DFT results

PBEsol + Landauer transport gives P at the Σ13(431)[1̄11] symmetric tilt GB in bcc Mo (dopant on Mo site, 3.95 dopant atoms/nm²) (remark: the same calculation in r2SCAN missed its lab check on pure metals' clean boundaries; the solute changed the boundary's structure; may not be converged) a solute-induced increase in specific grain boundary resistance of 0.149 fΩ m², an area-normalized resistance of 0.920 fΩ m², a mean electron reflection probability of 53.0 % and a Landauer conductance per unit area of 0.5761 ×10¹⁵ S/m².